compound; system; theory; remark; result
Ru(0001)-(2×2)-O (0.25 ML, hcp sites); tetrakis(tert-butoxo)hafnium adsorbed, A = 1.76 nm² per cell; transition-state theory on rev-vdW-DF2//r2SCAN+rVV10; "not checked against measurements; includes a rearrangement of the surface"; "Arrhenius activation energy of molecular desorption at 250 °C 1.47 eV; decadic logarithm of the molecular desorption rate constant in s⁻¹ at 150 °C 6.4; decadic logarithm of the molecular desorption rate constant in s⁻¹ at 250 °C 9.8; decadic logarithm of the molecular desorption rate constant in s⁻¹ at 350 °C 12.0"
clean (110) surface of molybdenum; dimethylbis(methylcyclopentadienyl)hafnium adsorbed, A = 1.12 nm² per cell; transition-state theory on r2SCAN+rVV10; the adsorbed molecule has a nearly broken bond; "Arrhenius activation energy of molecular desorption at 250 °C 2.64 eV; log10 of the pre-exponential for desorption of the adsorbed molecule without reaction, in s⁻¹, at 250 °C 20.0; decadic logarithm of the molecular desorption rate constant in s⁻¹ at 150 °C -11.4; decadic logarithm of the molecular desorption rate constant in s⁻¹ at 250 °C -5.4; decadic logarithm of the molecular desorption rate constant in s⁻¹ at 350 °C -1.3; decadic logarithm of the molecular desorption rate constant in s⁻¹ at 450 °C 1.6"
bare (100) face of TiN; "MoCl5 adsorbed on a full inhibitor layer of diethyl disulfide (bound by Et2S2 → 2 C2H5S*; 2.8 per nm²), A = 1.78 nm² per cell"; transition-state theory on rev-vdW-DF2//r2SCAN+rVV10; "not checked against measurements; its electronic state is in doubt; the adsorbed precursor is ionized, so this holds only at about one per cell; with estimated vibrations"; "Arrhenius activation energy of molecular desorption at 400 °C 1.02 eV; decadic logarithm of the molecular desorption rate constant in s⁻¹ at 250 °C 7.0; decadic logarithm of the molecular desorption rate constant in s⁻¹ at 400 °C 9.2; decadic logarithm of the molecular desorption rate constant in s⁻¹ at 550 °C 10.6"
amorphous HfO2 with 6.7 OH per nm²; "tris(methylcyclopentadienyl)yttrium adsorbed on a full inhibitor layer of aniline (bound by aniline + OH* → C6H6N* + H2O; 4.2 per nm²), less one molecule per cell,, 1.19 nm² cell"; transition-state theory on HSE06-D3(BJ)//r2SCAN+rVV10; "not checked against measurements; one patch of a glass that a learned potential made; with estimated vibrations"; "Arrhenius activation energy of molecular desorption at 250 °C 0.91 eV; decadic logarithm of the molecular desorption rate constant in s⁻¹ at 150 °C 7.4; decadic logarithm of the molecular desorption rate constant in s⁻¹ at 250 °C 9.5; decadic logarithm of the molecular desorption rate constant in s⁻¹ at 350 °C 10.9"